With PET-OMat-S (machine-learned potential), we obtain for Ta5Ti [P-6m2] a formation enthalpy of 0.18 eV atom⁻¹. Calculations on Cu4GaTe5 [R3m] with PET-OMAD-S (machine-learned potential) yield a formation enthalpy of -0.03 eV atom⁻¹.